formula, symmetry, case, method, remark, result
elemental ruthenium, P6_3/mmc, "Si diffusing by the vacancy mechanism, replacing ruthenium, with a ruthenium-site vacancy as its partner", RPBE on r2SCAN geometries, the same calculation in r2SCAN missed its lab check on differences between solutes, Q with thermal equilibrium vacancies 3.94 eV; extrinsic diffusion activation energy (fixed vacancy concentration) 1.30 eV
single Cu adatom on the Cu_0.75Mn_0.25 surface alloy on Cu(111) (alloyed in the top layer only), -, -, r2SCAN+rVV10, not checked against measurements; the added element's arrangement is assumed, "Ed (hopping, easiest direction) 0.411 eV"
gas-phase dissociation SiMe3(SH)⁺ → SiMe3 + SH⁺, -, -, ωB97M-V//ωB97X-D3(BJ), not checked against measurements, energy change on dissociation at 0 K 5.52 eV
non-crystalline In–Ga–Zn oxide with [In]:[Ga]:[Zn] = 10:1:1, -, "O atom (bonded to 4 In; 3.79 Å from the defect) at interstitial H (charge -1; as a hydroxyl; nearest metals In at 2.6 Å, Zn at 2.6 Å, In at 2.7 Å, In at 2.8 Å and Zn at 2.9 Å)", r2SCAN meta-GGA, "not checked against measurements; a learned potential made the glass; it may ionize in a larger cell; metals trap two of the electrons, and in HSE06 such forms are almost never as stable as charge +1; without the cell's charged background, about 0.2 eV higher per unit of positive charge; with the core hole its sign may differ", initial-state O 1s core-level binding energy shift relative to the O average in the defect-free film 0.26 eV; initial-state O 1s core-level binding energy shift relative to the same atom in the defect-free structure 0.08 eV
amorphous InGaZnO4 with an amorphous SiO2 overlayer, -, In atom (bonded to 4 O at 2.09 to 2.15 Å and 1 F at 2.10 Å; bonded to the added F; 0.8 Å into the amorphous InGaZnO4 from the interface) at an O vacancy with added 2 F (charge 0; 1.3 Å into the amorphous InGaZnO4 from the interface) in a stack, PBEsol ΔSCF on HSE06 geometries, atoms' shifts narrowly missed their lab check; one small model of the interface; a final state kept from drawing electrons into an empty level, In 3d core-level shift relative to the same atom in the defect-free structure 0.35 eV; contribution of initial-state effects to the indium 3d XPS shift compared with the same atom without the defect 0.27 eV; contribution of final-state screening to the indium 3d XPS shift compared with the same atom without the defect 0.08 eV
gaseous BCl2(OtBu)⁻, -, "doublet, anion of: (tert-butoxy)dichloroborane", ωB97X-D3(BJ), the ion is at best metastable, zero-point energy 3.576 eV
Cu2O(100) with 5.6 bridging OH per nm² (a model of copper's native oxide), -, "reaction O-H* + Ru(EtCp)2 → O-Ru(EtCp)* + EtCpH (Ru(EtCp)2 = bis(ethylcyclopentadienyl)ruthenium), 1.43 nm² cell, gas at 10 Pa", transition-state theory on rev-vdW-DF2//r2SCAN+rVV10, this method missed its lab check on sticking probabilities; with estimated vibrations, log10(k/s⁻¹) from the adsorbed state at 250 °C -6.5
gaseous Zr(NMe2)2⁻, -, "doublet, anion of: bis(dimethylamido)zirconium", ωB97X-D3(BJ), -, centre-to-ligand Zr–N distance 2.086 Å; N–Zr–N angle 129 °
low quartz (silicon(IV) oxide), -, "point defect Sc_Si, M_tot = 1 μ_B at q = 0, M_tot = 0 μ_B at q = -1", DD-r2SCAN, such values missed their lab check, "Franck–Condon shift dFC in charge state 0, from the geometry of charge state -1 1.55 eV; Huang–Rhys factor in charge state 0, starting from the geometry of charge state -1 38; energy of the effective phonon mode at charge 0, 1D configuration coordinate for the 0/-1 transition 34 meV; Franck–Condon shift dFC in charge state -1, from the geometry of charge state 0 1.77 eV; Huang–Rhys factor in charge state -1, starting from the geometry of charge state 0 35; energy of the effective phonon mode at charge -1, 1D configuration coordinate for the 0/-1 transition 45 meV"
molybdenum, -, "F interstitial migration, path: the lowest for long-range travel", r2SCAN meta-GGA, the same calculation in PBEsol missed its lab check, "migration volume (positive if pressure raises the barrier) 0.1 Å^3; rate of change of the diffusion barrier with equibiaxial tensile strain in the (110) plane, lowest value over orientations -130 meV/%; highest slope of migration energy vs. tensile biaxial strain in the (110) plane among hop orientations 29 meV/%; lowest (signed) strain coefficient of the migration energy among orientations, under uniaxial tension along [100] -81 meV/%; max. dE_m/dε over orientations (uniaxial stress ∥ [100], tensile ε > 0) 39 meV/%"
amorphous InGaZnO4 of low density (5.53 g/cm³), -, "Zn atom (bonded to 4 O at 1.92 to 2.25 Å), defect-free, quenched sample 6", HSE06 on r2SCAN geometries, such values missed their lab check; a learned potential made the glass, electric quadrupole interaction constant C_Q(⁶⁷Zn) 29.8 MHz
Ir(CO) adsorbate on Ir(211), -, -, rev-vdW-DF2, -, net adsorbate charge (Bader partitioning of the electron density) -0.03 e; ΔΦ_ads at an area of 1.09 nm² per adsorbate 0.23 eV; highest harmonic vibrational frequency of the adsorbate 1973 1/cm
amorphous Ta2O5, -, "one H2 molecule, at one cell's bottleneck, in a ring of 5 Ta and 5 O atoms, centred 1.83 Å from the nearest atom of the undisturbed glass, closest contact H to O 2.14 Å", r2SCAN on r2SCAN+rVV10 geometries, not checked against measurements; a learned potential made the glass, "bottleneck energy of the easiest permeation path through the glass, relative to the permeant in vacuum 0.40 eV; diffusion barrier (highest point on the lowest-barrier path through the glass, relative to the lowest-energy site) 0.42 eV"
a-Al2O3 slab with 7.2 surface OH per nm², -, "reaction O-H* + MoF6 → O-MoF5* + HF at a full inhibitor layer of acetic acid (bound by AcOH + OH* → C2H3O2* + H2O; 5.4 per nm²), 10 Pa gas pressure, 1.11 nm² cell", transition-state theory on r2SCAN+rVV10, "not checked against measurements; from a constrained structure, not a true saddle; one patch of a glass that a learned potential made; the constraint may raise the top; the reference layer relaxed to a lower form; the slab has a lower form; the true top may be higher; with estimated vibrations", "Arrhenius parameter Ea for the rate constant from the adsorbed state at 400 °C 2.91 eV; log10 A (s⁻¹), reaction from the adsorbed state, 400 °C 13.2; log10(k/s⁻¹) from the adsorbed state at 400 °C -8.5; log10 of the probability of reaction per gas-surface collision at 400 °C -22.3"
the reaction SiHCH3* → SiCH3* + H* on Si-terminated C49-TiSi2(021) (axes a < c < b), -, -, rev-vdW-DF2, not checked against measurements, reaction energy at infinite separation of the adsorbed species -0.45 eV
"β-Si3N4(0001) (6.0 NH2/nm², 6.0 NH/nm²)", -, "Si atom (in C2H6ClSi; bonded to 2 C and Cl, and to N of the surface) of the adsorbed product of the step N-H* + SiMe3Cl → N-SiMe2Cl* + CH4, surface coverage 0.67 nm⁻²", r2SCAN ΔSCF on r2SCAN+rVV10 geometries, "its lab check passed, but had no case like this; the product may have lower forms", "Si 2p3/2 XPS peak position on a binding-energy scale zeroed at the adsorbate-free surface's vacuum level and calibrated with one measured line 105.49 eV; Si 2p3/2 BE shift from the substrate signal 0.82 eV; Si 2p3/2 XPS shift due to initial-state effects, measured from the substrate's own peak 0.43 eV; final-state (screening) contribution to the Si 2p3/2 binding energy shift from the substrate line 0.39 eV"
gaseous Zn(MeCp)⁻, -, "singlet, rearranged, anion of: (methylcyclopentadienyl)zinc", ωB97X-D3(BJ), -, Hirshfeld charge on Zn -0.19 e
pentatitanium trisilicide, P6_3/mcm, "Zn diffusing by the vacancy mechanism, replacing titanium, with a titanium-site vacancy as its partner", r2SCAN meta-GGA, -, Zn magnetic moment in the lowest-energy configuration 0.0 μ_B; relaxation volume in the lowest-energy state -6.6 Å^3; shortest Zn–Si interatomic distance in the most stable configuration 2.54 Å; shortest Zn–Ti interatomic distance in the most stable configuration 3.03 Å
wurtzite-phase ZnO(0001) ALD starting surface with 5.6 bridging hydroxyls (OH) per nm², -, "reaction O-ZnEt* + N2O → O-Zn(OEt)* + N2 (oxidant's insertion; following O-H* + ZnEt2 → O-ZnEt* + C2H6; the grafted Zn is bonded to one O and one OH of the surface), cell cross-section 1.08 nm² parallel to the surface", ωB97M-V//r2SCAN+rVV10, not checked against measurements; the polar slab has an unscreened field, "binding energy before reaction (negative if bound) -0.37 eV; reaction energy ΔE, separated reactants → separated products -3.29 eV; E_rxn with the gaseous product still adsorbed, relative to the separated reactants -3.48 eV; energy needed to release the adsorbed product into the gas phase 0.19 eV"
SiH3I adsorbed on Si-terminated tetragonal WSi2(112), -, -, RPBE//rev-vdW-DF2, the same calculation in rev-vdW-DF2 missed its lab check, energy of adsorption (negative = exothermic) 0.12 eV; formation energy w.r.t. SiH4(g) + HI(g) + H2(g) -0.49 eV
bare monoclinic HfO2(-111), -, "O atom (in C5H7O2; bonded to C, and to Hf of the surface; one of 2 alike) of reacted acetylacetone (enol) (split into C5H7O2 (on Hf) and H (on O)), coverage 0.76 per nm²", r2SCAN ΔSCF on r2SCAN+rVV10 geometries, not checked against measurements; other products may be lower, ΔEB(O 1s) vs. C-bound O in Hacac(g) -0.42 eV; initial-state part of the O 1s shift (relative to O bonded to C in gaseous Hacac) 0.90 eV; final-state (screening) part of the O 1s shift (relative to O bonded to C in gaseous Hacac) -1.32 eV
α-aluminium trifluoride, R-3c, point defect As_Al, G₀W₀@r2SCAN + r2SCAN relaxation energies, an unsure finite-size correction; the host's gap may be too narrow; not converged with the cell's size; not checked against measurements, charge-state transition level (0/2+) referenced to the VBM 5.48 eV; charge-state transition level (3-/2-) referenced to the VBM 11.97 eV
CCHC on O-precovered Rh(111) (7.9 O/nm²), -, 1.01 nm² of surface per periodic cell, r2SCAN+rVV10//rev-vdW-DF2, "the same calculation in rev-vdW-DF2 missed its lab check on clean surfaces; the layer rearranges into a higher form than its reference, and a lower one may exist; the search may have missed a lower arrangement of the layer; the slab's lower magnetic state isn't used", "E_f (vs. CH4(g), H2(g)) 5.88 eV; change in adsorption energy relative to the clean surface (positive = weaker binding) 1.73 eV"
MoO(NH3)Cl* → MoOCl* + NH3* on the Mo/N-terminated β-Mo2N(001) surface, -, -, r2SCAN+rVV10//rev-vdW-DF2, the same calculation in rev-vdW-DF2 missed its lab check, "intrinsic activation energy of the surface step, from the adsorbed reactant 0.62 eV"